## surface reaction CH3CH2OH_ads → CH3CH2O_ads + H_ads on Ru(0001) with 2.9 × 10¹⁴ cm⁻² of preadsorbed PF3, in-plane cell area 1.02 nm²
harmonic transition-state theory on r2SCAN+rVV10//rev-vdW-DF2 results
remark: the same calculation in rev-vdW-DF2 missed its lab check on clean surfaces' barriers; any barrier to entering the layer is left out
log10 of the reactive sticking coefficient at 300 °C, neglecting site blocking by the layer: -0.2

## amorphous Ga-Zn-O with Ga:Zn = 1:1, O atom (bonded to 3 Ga; 3.16 Å from the defect) at interstitial H (charge +1; as a hydroxyl; nearest metals Ga at 2.4 Å, Zn at 2.6 Å, Zn at 2.6 Å, Ga at 2.6 Å and Zn at 2.7 Å)
LAK on r2SCAN geometries results
remark: such values missed their lab check; a learned potential made the glass
¹⁷O quadrupole coupling C_Q (eQV_zz/h): 5.67 MHz

## surface reaction CH3CH2OH_ads → CH3CHOH_ads + H_ads on Ir(111) with 7.8 × 10¹⁴ cm⁻² of preadsorbed CO, in-plane cell area 1.03 nm²
rev-vdW-DF2 results
remark: the layer rearranges into a higher form than its reference, and a lower one may exist
carbon-hydrogen distance in the activated complex (bond being broken): 1.52 Å
transition-state imaginary-mode wavenumber with immobile slab atoms, sign dropped: 868 cm^-1
net QTAIM charge on the adsorbate in the transition state: 0.12 e
E_ZPE(TS) − E_ZPE(IS): -0.17 eV

## entrance-channel complex of the gas-phase PtCl2(CO)2 + CH3CH2OH → Pt(CH3CH2O)Cl(CO)2 + HCl protolysis, spin-zero state
ωB97M-V//ωB97X-D3(BJ) results
remark: not checked against measurements
relative enthalpy ΔH at 298 K (isolated reactants taken as zero): -28.1 kJ/mol

## alpha-Al2O3, Si interstitial, q = +2
HSE results
silicon–oxygen distance for the 3 closest oxygen neighbors: 1.66 Å
Si–O stretching force constant for the 3 nearest O neighbors: 21.5 eV/Å²
nearest-neighbor Si–Al distance: 2.19 Å
k_stretch(Si–Al) for the nearest Al: 19.8 eV/Å²

## wurtzite GaN [P63mc, no. 186], complex of a substitutional S impurity at the N site and a Ga monovacancy, charge -1, spin 1/2, about C1 symmetry, nucleus: Ga with 4 N at 1.92 to 1.95 Å, 1.94 Å from the atom with the most spin
DD-PBE0 on HSE06 geometries results
C_Q(⁶⁹Ga): 12.1 MHz
spin-up minus spin-down electron count in the atom's Voronoi cell: -0.002 electrons

## interstitial Pd inside the layer in free-standing monolayer 2H-MoSe2
rev-vdW-DF2 results
remark: the same atoms are lower as another defect; such values missed their lab check
ε(1-/0) − E_v: 1.47 eV
E_c − ε(1-/0): 0.02 eV
Fermi-level position of the 0/-1 charge-state transition, with the vacuum level as zero: -4.06 eV
ε(2-/1-) − E_v: 2.03 eV
E_c − ε(2-/1-): -0.53 eV
Fermi-level position of the -1/-2 charge-state transition, with the vacuum level as zero: -3.51 eV

## zircon-type HfO4Si, substitutional Ni impurity at the Hf site, M_tot = 2 μ_B at q = 0, M_tot = 3 μ_B at q = -1
r²SCAN results
remark: one charge would lose its carrier to a band
generalized coordinate change ΔQ, charge states 0/-1: 6.70 amu^½ Å
maximum ionic displacement between the 0 and -1 charge states: 0.95 Å

## N2/MgO(100) adsorption system with a bare substrate, adsorbed as the whole molecule, 0.71 per square nanometre
HSE06-D3//r2SCAN+rVV10 results
adsorption energy (negative if bound): -0.22 eV

## amorphous InGaZnO_x (In/Ga/Zn molar ratio 3/2/1), O atom (bonded to 2 Ga and 1 Zn at 1.82 to 2.18 Å), quenched structure 5, no defects
r2SCAN with semicore states results
remark: such values missed their lab check; a learned potential made the glass
¹⁷O quadrupole coupling C_Q (eQV_zz/h): 4.80 MHz

## Cu in place of one Al atom in the top plane of the Al-terminated NiAl(100) surface
RPBE on rescaled rev-vdW-DF2 geometries results
remark: the same calculation in rev-vdW-DF2 missed its lab check on pure metals; the clean slab may be magnetic
Cu_Al defect formation energy with chemical potentials from solid Cu and solid Al: 0.13 eV

## m-O2Zr, complex of a substitutional Cl impurity at the O site and a substitutional Nb impurity at the Zr site, charge +1, spin 1/2, on the O site with 3 Zr at a mean 2.09 Å, about C1 symmetry, nucleus: O with 1 Nb at 2.03 Å and 3 Zr at 2.16 to 2.29 Å, 2.03 Å from the atom with the most spin
PBEsol on HSE06 geometries results
isotropic hyperfine parameter a for ¹⁷O: 0.41 MHz
¹⁷O dipolar hyperfine coupling T (A∥ = a_iso + 2T): -8.19 MHz
¹⁷O quadrupole coupling constant: -0.99 MHz
spin-up minus spin-down electron count in the atom's Voronoi cell: 0.063 electrons

## amorphous In-Zn-O with In:Zn = 5:1, In atom (neighbours O at 1.99, 2.02, 2.07 and 2.08 Å; nearest metal In at 3.25 Å; 2.17 Å from the defect) at an O vacancy (charge +2; the missing O was bonded to 3 In; nearest metals In at 1.9 Å, In at 2.0 Å, In at 2.2 Å, In at 3.7 Å and In at 3.9 Å)
HSE06 on r2SCAN geometries results
remark: such values missed their lab check, which had only other elements; a learned potential made the glass
¹¹⁵In nuclear quadrupole coupling constant (C_Q): 311 MHz
electric-field-gradient (EFG) asymmetry η: 0.76

## reaction H2O2* → OOH* + H* on Mo(110) with 1.1 toluene per nm² preadsorbed, in-plane cell area 1.75 nm²
optB88-vdW//rev-vdW-DF2 results
remark: the same calculation in rev-vdW-DF2 missed its lab check on clean surfaces' barriers; only an estimate, as no saddle converged; a reactant or product has no intact minimum; the clean surface's cell may differ in width; the clean surface's value is doubtful
ΔE_TS relative to the clean surface (gas-phase reference for both): 0.00 eV

## gas-phase dissociative ionization e⁻ + CoCp(chd) → CoCp⁺ + chd + 2 e⁻, chd: 1,3-cyclohexadiene
ωB97M-V//ωB97X-D3(BJ) results
remark: not checked against measurements; the double hybrid and the other functionals disagree
reaction threshold energy from thermochemistry at 0 K: 8.94 eV

## product complex of the gas-phase protolysis Rh(EtCp)(chd) + PH3 → Rh(PH2)(chd) + EtCpH, singlet; EtCpH: 1-ethylcyclopentadiene, chd: 1,3-cyclohexadiene
ωB97X-D3(BJ) results
distance between the Rh and C atoms whose bond is broken in the reaction: 2.15 Å
Rh-C MBO (bond broken on reaction): 2.01
distance between the H and P atoms whose bond is broken in the reaction: 2.51 Å
H-P MBO (bond broken on reaction): 0.00
r(Rh–P) for the bond made in the reaction: 2.40 Å
rhodium-phosphorus bond order from Mayer analysis for the bond that the reaction forms: 0.82